First-principles data

## calcium tantalum platinum silicide Ca2TaPt3Si4 [P-4m2], neutral silicon monovacancy (site 1 of 3), pure-element reservoirs, 40-atom supercell
DFT-PBEsol results
energy of formation: 1.5 eV

## NiGa2Al intermetallic [Cmcm]
PBEsol+DMFT results
largest persistent d-electron local moment in the paramagnet: 0.037 μB
maximum equal-time d-shell moment: 0.970 μB
m*/m_band: 1.055

## FLaS [P-6m2], chlorine-for-fluorine substitution, 1 out of 18
DFT-HSE06 results
remark: doubtful: it includes the strain energy of another functional's geometry
ΔE_sub: 4.0 eV

## tantalum tungsten carbide Ta2W3C5 [Cm], vanadium-for-tungsten substitution (site 2 of 2), 1 out of 9
DFT-HSE06 results
ΔE_sub: 0.4 eV

## Fe3Ni4Ga intermetallic [Fmmm]
HISS results
theoretical E_g: 0.0 eV

## LaAuIn intermetallic [Pnma], (110) slab, 8.1 Å thick film
BEEF-vdW results
remark: doubtful: it includes the strain energy of another functional's geometry
specific surface energy: 0.9 J m-2

## hafnium tungsten silicide HfWSi [Pnma], gold-for-hafnium substitution, 1 out of 8
SevenNet-l3i5 (machine-learned potential) results
ΔE_sub: 2.6 eV

## Sc2Te3 [Fddd], (100) surface, 8.1 Å film
DFT-HSE06 results
CBM depth below vacuum: 4.1 eV